First-principles data

Crystal & Space group & Case & Functional & Result \\
\hline
ZrIBr & P2_1/m, no. 11 & temperature: 300 & r²SCAN+rVV10 & share of the heat-carrying phonons' scattering that is by four-phonon collisions at 300 K by the Boltzmann equation in r2SCAN 4 %; free path beyond which half of the heat is carried at 300 K by the Boltzmann equation in r2SCAN 40.5 nm \\
ThP2S6 & P42/m & - & r²SCAN+rVV10 & share of the heat-carrying phonons' scattering that is by four-phonon collisions at 300 K by the Boltzmann equation in r2SCAN 20 %; lattice thermal conductivity in its best direction at 300 K by the Boltzmann equation in r2SCAN 2.15 W/(m K) \\
Ac2MgSnO6 & P2_1/c, no. 14 & temperature: 300 & r2SCAN & share of the heat-carrying phonons' scattering that is by four-phonon collisions at 300 K by the Boltzmann equation in r2SCAN 11 %; free path beyond which half of the heat is carried at 300 K by the Boltzmann equation in r2SCAN 53.3 nm \\
AlSiF7 & Imma, no. 74 & temperature: 300 & r2SCAN & share of the heat-carrying phonons' scattering that is by four-phonon collisions at 300 K by the Boltzmann equation in r2SCAN 25 %; free path beyond which half of the heat is carried at 300 K by the Boltzmann equation in r2SCAN 9.7 nm \\
IrSb2 & P2_1/c, no. 14 & - & r2SCAN & share of the heat-carrying phonons' scattering that is by four-phonon collisions at 300 K by the Boltzmann equation in r2SCAN 4 % \\
RbK2InP2 & Ibam & temperature: 300 & r²SCAN+rVV10 & share of the heat-carrying phonons' scattering that is by four-phonon collisions at 300 K by the Boltzmann equation in r2SCAN 17 %; free path beyond which half of the heat is carried at 300 K by the Boltzmann equation in r2SCAN 7.9 nm \\
IrPS & Pca2_1, no. 29 & temperature: 300 & r2SCAN & share of the heat-carrying phonons' scattering that is by four-phonon collisions at 300 K by the Boltzmann equation in r2SCAN 2 %; free path beyond which half of the heat is carried at 300 K by the Boltzmann equation in r2SCAN 264.5 nm \\
Ba2TiSnO6 & Fm-3m, no. 225 & temperature: 300 & r2SCAN & share of the heat-carrying phonons' scattering that is by four-phonon collisions at 300 K by the Boltzmann equation in r2SCAN 5 %; free path beyond which half of the heat is carried at 300 K by the Boltzmann equation in r2SCAN 42.1 nm \\